Computed values

Li2ScBiS4 [C2/m], (010) surface, 3.8 Å film by DFT-LDA → ionisation energy 5.72 eV
Zn4Cd3MgO8 [Cm] by MACE-MPA-0 (machine-learned potential) → B_0 106 GPa
Bi4Sb2Te9, neutral Bi on the Te site (next to 3 Bi) in a sheet, 30-atom host supercell, chemical potentials taken from the elemental phases by DFT-LDA (remark: doubtful: it includes the strain energy of another functional's geometry) → ΔE_f 1.04 eV
Ti2CaBaO6 [P4/mmm] by GGA-PBEsol → mean atomic volume 12.0 A^3/atom
vacancy-ordered double perovskite Cs2TeCl6 [Fm-3m], (111) surface, 12.1 Å film by GGA-PBEsol → electron affinity χ 3.42 eV
Ga4Sb3As [P-43m] by TPSS → density of states N(E) averaged over approximately E_F ± 0.4 eV 0.040 states/eV per atom
PtSnS4 [C2/m] by PBE+D3(BJ) → lattice parameter along the a axis 12.45 Å, lattice constant b 3.616 Å, unit-cell edge length c 6.257 Å, crystal density 6.000 g/cm3, average nearest-neighbor distance 2.429 Å, β angle of the conventional unit cell 119.7 °
Al2CO [P-6m2], (11-20)-oriented surface, 5.1 Å thin film by DFT-LDA → electron affinity χ 3.26 eV